DFT results

Compound	Space group	System	Method	Remark	Result
the gas-phase ligand exchange VCl4 + Al(CH3)3 → V(CH3)Cl3 + Al(CH3)2Cl	-	-	CCSD(T)//ωB97X-D3(BJ)	not checked against measurements	ΔrH(298 K) -51.0 kJ/mol
gas-phase dissociative ionization e⁻ + GaCpMe2 → GaCpMe⁺ + CH3 + 2 e⁻	-	-	ωB97M-V//ωB97X-D3(BJ)	not checked against measurements	thermochemical threshold at 0 K 8.44 eV
bare (110) face of tungsten	-	reaction TaCl5 → TaCl4* + Cl* at a full inhibitor layer of butanethiol (bound by BuSH → C4H9* + S* + ½ H2; 2.7 per nm²), 1.48 nm² supercell	rev-vdW-DF2//r2SCAN+rVV10	not checked against measurements; other bonds change too; the inhibitors move aside, over an unknown barrier	adsorbed-product state energy with respect to the isolated reactants -1.08 eV
B1 magnesia	-	C_O, charge -1, spin 1/2, about D3d symmetry, nucleus: O with 6 Mg at 2.07 to 2.17 Å, 3.02 Å from the atom with the most spin, mean of 6 alike	HSE06	-	¹⁷O HFC principal value Aii (lowest in magnitude) -9.57 MHz; ¹⁷O A-tensor eigenvalue of intermediate magnitude -9.62 MHz; principal component of A(¹⁷O) with the largest absolute value -20.9 MHz; core-polarisation term of the isotropic ¹⁷O HFCC 2.79 MHz
bulk ZrF4 crystal	C2/c	etch reaction ZrF4(s) + 4 HBr(g) → ZrBr4(g) + 4 HF(g)	r2SCAN+rVV10	-	energy change of the overall reaction per etched atom 3.28 eV
freestanding (001)-oriented ZrO2 thin film 6 cation layers thick, cut from the ferroelectric orthorhombic Pca2_1 phase	-	polar axis ∥ c, H2O coverage of 4 per 27 Å² cell on each face, face signs from as-cut P	r2SCAN+rVV10	not checked against measurements; the film left that phase as it relaxed, and what it became depends on the search	mean cation–anion bond length in cation layer 1 (numbered from the positively polarized face) 2.137 Å; mean cation–anion bond length in cation layer 2 (numbered from the positively polarized face) 2.130 Å; mean cation–anion bond length in cation layer 3 (numbered from the positively polarized face) 2.128 Å; mean cation–anion bond length in cation layer 4 (numbered from the positively polarized face) 2.128 Å; mean cation–anion bond length in cation layer 5 (numbered from the positively polarized face) 2.130 Å; mean cation–anion bond length in cation layer 6 (numbered from the positively polarized face) 2.133 Å
NiSi(010) surface step SiH2I2(ad) → SiHI2(ad) + H(ad) (Ni/Si-terminated, cell edges b < a < c)	-	-	harmonic transition-state theory on RPBE//rev-vdW-DF2	a bond is so stretched that an adsorbate may be little more than its pieces	log10 of the reverse rate constant in s⁻¹ at 300 °C, per site at unit coverages 8.8
silicon (100) surface in the 2×1 reconstruction with one chlorine atom bonded to each dimer atom	-	surface Si atom (bonded to Cl and 2 Si, and to O of the adsorbate; 1.9 Å below the adsorbate-free surface's top heavy atom; one of 2 alike) beside reacted N2O (split into N2 (with no bond to the surface) and O (on Si)), adsorbed at a surface density of 0.85 × 10¹⁴ per cm²	r2SCAN on r2SCAN+rVV10 geometries	other products may be lower	Bader charge on Si in the ground state 1.56 e; Q_Bader of Si (final state, incl. core-hole charge) 0.67 e